Calculated properties

| formula | symmetry | case | functional | remark | Np↑ − Np↓ in the atom's PAW sphere [electrons] |
|---|---|---|---|---|---|
| monoclinic HfO2 | P21/c | B on Hf's site, charge +1, spin 1, about C1 symmetry, nucleus: O with 3 Hf at 2.07 to 2.12 Å, 2.85 Å from the atom with the most spin | HSE06 hybrid DFT | a lower, rearranged state exists | 0.038 |